crystal	space group	system	theory	remark	result
antiparallel bilayer with CdCl2 over ZrSe2 in the intermediate stacking half-way from AbC AcB to AbC BaC	-	stacking order: bottom → top, anions: uppercase, in-plane lattices: strained to match	HSE06-D3(BJ) on r²SCAN+rVV10 geometries	not checked against measurements	dipole potential step (upper vacuum relative to lower vacuum) 48.3 mV
ZnF2 (110) surface	-	reaction Zn(THF)* + 2 F* → Zn vacancy + ZnF2(THF)(g) at a top Zn atom (originally bonded to 5 F), 1.65 nm² slab cell	r²SCAN+rVV10	not checked against measurements	ΔE_des of the etch product 4.66 eV
zircon (ZrSiO4)	-	lanthanum substitutional on zirconium (La_Zr), charge 0, spin 1/2, about C1 symmetry, nucleus: La with 8 O at 2.32 to 2.48 Å, part of the defect, 4.87 Å from the atom with the most spin	DFT-HSE06	the defect's images may have set the spin's place; the isotropic part lacks core polarization	smallest-magnitude principal value of the ¹³⁹La hyperfine tensor 4.22 MHz; principal ¹³⁹La hyperfine coupling of second-largest magnitude 4.29 MHz; lanthanum-139 principal hyperfine constant Azz (largest in magnitude) 26.5 MHz
gas-phase dissociative electron attachment e⁻ + SbCl3(SMe2) → SbCl2(SMe2) + Cl⁻	-	-	PBE0-D3(BJ)//ωB97X-D3(BJ)	not checked against measurements	minimum energy thermochemically required for the reaction at 0 K -0.09 eV
perovskite-phase BaZrO3 with 1 aluminum substituted for zirconium and 1 hydrogen interstitial for every 8 formula units	-	stress-free P1 cell, most stable ordering found, pseudocubic frame with a ≤ b ≤ c	DFT (LDA)	not checked against measurements; functionals disagree on whether it's polar; the cell is polar, so this may be a frozen ferroelectric's response; includes local shifts around the defects	ionic polarisation (point-charge model, formal valences) 1.5 μC/cm²
cubic boron monoarsenide (BAs)	F-43m	under uniaxial compression along [111], all other stress components relaxed	DFT-r2SCAN	-	lateral strain ε_lat parallel to [1-10] at 12% axial shortening 1.8 %; lateral strain ε_lat parallel to [1-10] at 14% axial shortening 2.3 %; lateral strain ε_lat parallel to [1-10] at 16% axial shortening 2.8 %; lateral strain ε_lat parallel to [1-10] at 18% axial shortening 3.4 %; lateral strain ε_lat parallel to [1-10] at 20% axial shortening 4.1 %; lateral strain ε_lat parallel to [1-10] at 22% axial shortening 4.9 %
a-InGaZnO (In:Ga:Zn = 1:3:6)	-	O atom (neighbours Zn at 1.93 Å (which has 4 O), Zn at 1.96 Å (4 O), Zn at 1.99 Å (4 O), Zn at 2.04 Å (4 O)), quenched structure 6, no defects, broadening of 1 eV, energy axis shifted so the ZnO peak matches experiment	LAK with a full core hole on r²SCAN geometries	such values missed their lab check; a learned potential made the glass	E_onset (O K-edge, σ = 0.25 Mb) 532.27 eV; center of mass of the O K-edge XAS spectrum between 528 and 548 eV 538.77 eV; energy position of peak 1 of 3 in the O K-edge X-ray absorption near-edge structure 534.2 eV; O K-edge NEXAFS peak energy (2nd peak out of 3) 540.4 eV; O K-edge XAS peak energy E_peak (3rd of 3) 543.4 eV
O2* on Ir(111) bearing 2.5 pre-adsorbed N,N′-dimethylacetamidinate (Me-amd) ligands per nm²	-	1.61 nm² cell, Me-amd: N,N'-dimethylacetamidinate	optB88-vdW//rev-vdW-DF2	the same calculation in rev-vdW-DF2 missed its lab check on clean surfaces; an adsorbed state may be short-lived; the clean surface's cell may differ in width	E_ads − E_ads(clean surface), positive if weaker -0.36 eV
3C-SiC	F-43m	N on C's site next to interstitial H, 3C polytype, charge 0, C2v symmetry, local vibrational mode: the 3rd highest of 4	PBEsol at r²SCAN's lattice	-	ν_harm 1332 cm-1
Zr(NEtMe)4 adsorbed on bare Ti(0001)	-	molecularly adsorbed at 0.64 per nm²	r²SCAN+rVV10	this method missed its lab check; may include a change of the slab's magnetic state; the slab's magnetism is unchecked; the slab's magnetism is probably much exaggerated; at best metastable, as a reacted form is lower in r2SCAN+rVV10	adsorption energy, negative when adsorption is favourable -3.21 eV
cubic aluminium arsenide (AlAs)	F-43m	Fe substituting for Al at the Al core of a 90° Shockley partial, Burgers vector 1/6⟨112⟩, line along ⟨110⟩, glide plane (111), core structure: glide set, with the double-period reconstruction, one defect per 16.1 Å of line	DFT-r2SCAN	this method missed its lab check in Si	defect–dislocation interaction energy at defect charge q = 0, with attraction counted as positive 0.57 eV
ZnSe (F-43m) with Sb on 6.25% of the Se sites (1.4×10²¹ cm⁻³)	-	periodic array of neutral dopants, at the undoped r2SCAN lattice, no spin-orbit coupling	DFT-r2SCAN	not checked against measurements; its carriers are neither clearly free nor bound; the valence band edge is ill-defined	calculated centre of gravity of the impurity band in the band gap above the top of the valence band 0.27 eV; calculated lowest energy of the dopant-induced band in the gap, referenced to the top of the valence band 0.00 eV; calculated in-gap impurity band top (VBM = 0) 0.52 eV; in-gap impurity band filling 76 %; fraction of the in-gap impurity band localized on Sb 36 %; contribution of the atoms neighboring Sb to the in-gap impurity band 17 %
α-gallium mononitride	-	interstitial rhodium (Rh_i), charge +3, atom: Rh with 6 N at 2.15 to 2.21 Å and 6 Ga at 2.32 to 2.76 Å, part of the defect	DFT-r2SCAN	-	QTAIM atomic charge of Rh in the ground state 0.74 e
atomic Cl adsorbed on Ru/Si-terminated CsCl-type RuSi(110) precovered with 6.2 CO per nm²	-	0.97 nm² cell	rev-vdW-DF2	the surface itself rearranges	shortest Cl–Si bond length between adsorbate and surface 2.13 Å
amorphous indium gallium oxide with an atomic In:Ga ratio of 1:2	-	O vacancy (charge +1; the missing O was bonded to 3 Ga; nearest metals Ga at 1.6 Å, Ga at 1.8 Å, Ga at 2.1 Å, In at 3.1 Å and Ga at 3.6 Å)	HSE06 on r²SCAN geometries	not checked against measurements; a learned potential made the glass; it may ionize in a larger cell; this form is never the stable one in HSE06	second-moment width √M2 of the full In, Ga and H ESR hyperfine envelope 50.1 mT; standard deviation σ of the entire In, Ga and H hyperfine pattern in ESR after removing the nucleus with the largest contribution 38.0 mT; participation ratio P of the spin distribution (~180-atom cell, whole cell = 1) 0.054
wurtzite AlN	P63mc	interstitial O, charge -2	r²SCAN + T-matrix	not checked against measurements; the defect's scattering is probably a little low; a charged defect's resonance can depend on the cell's size	f_res,min from the phonon scattering phase shifts, sharp or broad resonance 4.9 THz
SiHI2 on the Ni/Si-terminated (111) surface of NiSi at an initial Cl coverage of 6.9 atoms nm⁻²	-	slab cell with a surface area of 1.16 nm²	rev-vdW-DF2	-	adsorbate net charge from Bader charge analysis 0.05 e; work function change upon adsorption, ΔΦ -0.17 eV; ω_max of the adsorbate (harmonic) 1521 cm-1
atomic fluorine adsorbed as a layer on Al-terminated NiAl(100)	-	slab cell with a surface area of 1.0 nm²	optB88-vdW//rev-vdW-DF2	not checked against measurements	E_form per adsorbate (mean, 1.0 nm⁻², F2(g) reference) -4.95 eV; E_form per adsorbate (mean, 4.0 nm⁻², F2(g) reference) -4.89 eV; E_form per adsorbate (mean, 6.0 nm⁻², F2(g) reference) -4.84 eV; E_form per adsorbate (mean, 8.0 nm⁻², F2(g) reference) -4.83 eV; E_form per adsorbate (mean, 10.0 nm⁻², F2(g) reference) -4.82 eV; E_form per adsorbate (mean, 12.1 nm⁻², F2(g) reference) -4.78 eV
the aqueous cleavage of the Si-C bond of SiF3-CH2SiH3 (a cluster model of SiC or SiCO) by water (helped by ethylenediamine)	-	3 further explicit waters, etchant at 1 mol/L, associative path	ωB97M-V/SMD//B3LYP-D4	this method missed its lab check	product complex (PC) electronic energy relative to infinitely separated reactants -183.9 kJ mol⁻¹
gas-phase insertion NbH3Cp2 + SiF2 → NbH2(SiHF2)Cp2	-	-	ωB97X-D3(BJ)	-	Hirshfeld (stockholder) charge of niobium in the product 0.39 e; Hirshfeld (stockholder) charge of silicon in the product 0.26 e
α-cristobalite SiO2(101) with 4.9 single silanols per nm²	-	reaction Zr-O-H* + Ti(OMe)4 → Zr-O-Ti(OMe)3* + MeOH (next cycle's ligand exchange; following O-H* + ZrCl4 → O-ZrCl3* + HCl and then O-ZrCl3* + H2O → O-ZrCl2(OH)* + HCl and then O-ZrCl2(OH)* + H2O → O-ZrCl(OH)2* + HCl and then O-ZrCl(OH)2* + H2O → O-Zr(OH)3* + HCl; the grafted Zr is bonded to one O and one OH of the surface), 1.63 nm² cell	r²SCAN+rVV10	not checked against measurements	energy of adsorption of the unreacted species (exothermic taken as negative) -2.17 eV; overall reaction energy ΔE (isolated reactants → isolated products) -0.84 eV; ΔE_rxn (separated reactants → separated products, best site found) -0.89 eV; ΔE (separated reactants → adsorbed products, before desorption) -2.11 eV; ΔE_des (gaseous product) 1.27 eV
c-diindium trioxide	-	molybdenum substitutional on indium (Mo_In), C2-symmetric In site, q = +2, 1 unpaired electron(s), no free-carrier scattering, 1×10²⁰ cm⁻³	HSE06 (partly with r²SCAN force constants) + T-matrix and Boltzmann transport	the same calculation in r2SCAN missed its lab check on dopants that give free carriers; the defect's scattering is probably a little low; leaves out scattering by the defect's spin or reorientation	lattice thermal conductivity (LTC) at T = 200 K 18.3 W/(m K); lattice thermal conductivity (LTC) at T = 400 K 8.49 W/(m K); lattice thermal conductivity (LTC) at T = 600 K 5.85 W/(m K)
La/N co-doped SrZrO3 perovskite (1 La replacing Sr and 1 N replacing O per 8 f.u.)	-	lowest-energy configuration found, zero stress, space group Pm, pseudocubic axes with a ≤ b ≤ c	r²SCAN+rVV10	not checked against measurements	unit-cell dimension a 4.098 Å; unit-cell dimension b 4.101 Å; cell parameter along the c axis 4.111 Å; volume per f.u. 69.09 Å3; ⟨B–X–B⟩ angle (B = octahedral cation, X = bridging anion) 154.7 deg; max. cell-angle deviation from 90° 0.5 deg
monoclinic gallium sesquioxide	-	complex of a sulfur substitutional on oxygen and the oxygen self-interstitial (S_O–O_i), charge 0, at a 3-fold site of O, Cs symmetry, local vibrational mode: the only one, shared by the defect's O and S	DFT-r2SCAN	its lab check passed, but had no case like this	isotopic shift of the harmonic frequency on replacing the defect's ³²S with ³⁴S -7.5 cm-1; change in harmonic vibrational frequency upon ¹⁸O labeling of the ¹⁶O atom of the defect -40.7 cm-1
periodic bulk crystal of MgF2	P42/mnm	etch reaction MgF2(s) + NH3(g) → MgF(NH2)(g) + HF(g)	RPBE//r²SCAN+rVV10	only r2SCAN+rVV10 has a lab check's verdict	overall reaction energy per removed atom 4.33 eV
corundum (aluminum(III) oxide)	-	complex of a silicon substitutional on aluminum and a zirconium substitutional on aluminum (Si_Al–Zr_Al), charge -2, atom: Si with 3 O at 1.93 Å and 1 Al at 2.37 Å, part of the defect	r²SCAN ΔSCF	such values missed their lab check; the frozen core may make Si's shifts 10 to 20% too large	ΔEB(Si 2p) relative to Si_Al (q = +1) -5.90 eV; initial-state contribution to the Si 2p core-level shift relative to substitutional Si on the Al site in charge state +1 -5.26 eV; Si 2p XPS shift due to final-state effects (referenced to silicon substituting for aluminum in the +1 charge state) -0.64 eV
reaction Si2Cl6* → 2 SiCl3* on Si-terminated IrSi(011) (axes b < a < c) precovered with 7.6 Cl per nm²	-	slab cell with a surface area of 1.57 nm²	harmonic transition-state theory on RPBE//rev-vdW-DF2	the layer rearranges into a higher form than its reference, and a lower one may exist; only an estimate, as no saddle converged; may be too fast, as any rise to the separated fragments isn't counted; the reactant is unbound in this method, so this means little	log10(k1/s⁻¹), forward step, T = 200 °C -51.0; log10(k1/s⁻¹), forward step, T = 300 °C -40.1; log10(k1/s⁻¹), forward step, T = 400 °C -32.4
a single Zn adatom on bare ZrN(100)	-	-	transition-state theory on RPBE with r²SCAN+rVV10's prefactor	the same calculation in r2SCAN+rVV10 missed its lab check on barriers; the program warned about an electronic state; only a scale, as the barrier is under 3 kT	Γ_hop per path in the easiest direction at 25 °C 6.7e+11 s⁻¹; Γ_hop per path in the easiest direction at 100 °C 8.4e+11 s⁻¹; Γ_hop per path in the easiest direction at 250 °C 1.1e+12 s⁻¹; Γ_hop per path in the easiest direction at 400 °C 1.3e+12 s⁻¹
reaction Co(Me-amd)2* → Co(CH3NC(CH2)NCH3)(Me-amd)* + H* on Si-terminated CoSi2(111) precovered with 6.1 I per nm²	-	1.49 nm² cell, Me-amd: N,N'-dimethylacetamidinate	harmonic transition-state theory on RPBE//rev-vdW-DF2	an adsorbed state may be short-lived; the surface itself rearranges; the search may have missed a lower arrangement of the layer; may be too fast, as any rise to the separated fragments isn't counted; the reactant is unbound in this method, so this means little	log10(k1/s⁻¹), forward step, T = 200 °C -13.8; log10(k1/s⁻¹), forward step, T = 300 °C -9.4; log10(k1/s⁻¹), forward step, T = 400 °C -6.3
amorphous In-Ga-Zn oxide (In:Ga:Zn = 2:1:3)	-	O atom (bonded to 2 In, 1 Ga and 1 Zn; 3.83 Å from the defect) at interstitial H (charge -1; as H on metal; nearest metals Zn at 1.6 Å, In at 1.9 Å, Zn at 2.4 Å, Zn at 2.5 Å and Ga at 2.9 Å)	DFT-r2SCAN	such values missed their lab check; a learned potential made the glass; usually not the lowest form at this charge	oxygen-17 quadrupolar coupling C_Q 3.48 MHz; electric field gradient asymmetry parameter 0.55
wet-etch step in which HBr in water breaks the Al-N bond of the AlN cluster model Al(OH)2(H2O)-NHAl(OH)2(H2O)	-	reactants plus 3 explicit H2O, preformed etchant complex conc. 1 M, incoming group attaches to the metal first	LC-ωPBE-D3(BJ)/SMD//B3LYP-D4	this method missed its lab check; the metal has fewer neighbors than in many solids, so may react far more easily than its film; the metal may hold too few waters; ωB97M-V's barriers on metals are below measured ones; forms with a further bridge, which can be much lower, were left out	largest free energy barrier at 25 °C measured from the reactants or any preceding minimum 79.1 kJ mol⁻¹; common logarithm of the transition-state theory (TST) rate per bond per second with 1 molar pre-associated etchant at 25 °C -1.1
gas-phase dissociative ionization e⁻ + Ru(vtms)(CO)4 → Ru(vtms)(CO)3 + CO⁺ + 2 e⁻	-	vtms: vinyltrimethylsilane	B2GP-PLYP-D3(BJ)//ωB97X-D3(BJ)	not checked against measurements	minimum energy thermochemically required for the reaction at 0 K 15.38 eV